Simulation summary

crystal, symmetry, system, theory, remark, result, lab value
ordered Hf₀.₇₅Zr₀.₂₅N, "R-3m, No. 166", +1% biaxial strain parallel to (10-10), GGA-PBE, -, volume 11.9 Å³/atom, -
TiO2, P3221, +2.4% biaxial strain in the (11-20) plane, GFN1-xTB (tight binding), -, "hole mass (harmonic mean over directions) 2.765 m_e; energy relative to the unstrained cell 5.085 meV/atom; mean in-plane stress, positive in tension 2.018 GPa", "unstrained TiO2 (anatase, I41/amd): hole mass = 0.8 m_e"
zinc-blende Si₀.₅Ge₀.₅, -, -, GFN1-xTB (tight binding), -, shear modulus (Hill average) 38.81 GPa; Young's modulus (Hill average) 99.55 GPa; energy relative to the Cm structure 15.74 meV/atom, -
MgScAlO4, R3m, at 2 GPa, PET-OMAD-S (machine-learned potential), -, lowest optical phonon at the zone centre (negative if imaginary) 138.2 cm⁻¹, -
ZrSSe, -, "atomically thin sheet, +3% in-plane biaxial strain", GGA-PBEsol, -, mean electron effective mass 0.51 m_e, -
NbFeP, "F-43m, No. 216", -, WC, -, hole mass (harmonic mean over directions) 0.886 m_e, -
Co₃Pd₂Ni₂, "R3m, No. 160", +1.6% biaxial strain parallel to (0001), GGA-PBE, -, strain normal to the (0001) plane -1.063 %, -
ordered Sn₀.₁₂₅Si₀.₃₇₅Ge₀.₅, "P-43m, No. 215", +2% biaxial strain parallel to (001), MACE-MPA-0 (machine-learned potential), -, "energy relative to the unstrained cell 5.393 meV/atom; mean in-plane stress, positive in tension 1.795 GPa", -
lithium tetraiodoaluminate (LiAlI₄), "P-4m2, No. 115", -, PET-OMat-S+D3(BJ) (machine-learned potential), -, formation energy -0.89 eV/atom, -
CsBa₂AsCl₂, "P-6m2, No. 187", -, GGA-PBE, -, formation energy -1.72 eV/atom, -
PbGe₂SiO₈, "P3, No. 143", -, SevenNet-l3i5 (machine-learned potential), -, lowest optical phonon at the zone centre (negative if imaginary) -90.58 cm⁻¹, -
CdZnTe2, R-3m, -, GGA-PBEsol, -, volume 24.8 Å³/atom, -
LaReZn₂, "P4/mmm, No. 123", -, GGA-PBEsol, -, mean Fermi velocity 3.161 10⁵ m/s, -
La4FeCoO8, Cmmm, -, PBE+U, -, formation energy -3.01 eV/atom, -
CdIn₂Se₂Te₂, "Aem2, No. 39", -, GGA-PBE, doubtful, hole mass (harmonic mean over directions) 0.200 m_e, -
In₃AuSn, "Cm, No. 8", -3% uniaxial strain parallel to [010], GGA-PBE, -, "density of states within about 0.2 eV of the Fermi level 0.437 states/eV per atom; energy relative to the unstrained cell 0.720 meV/atom; uniaxial stress, positive in tension -0.208 GPa", -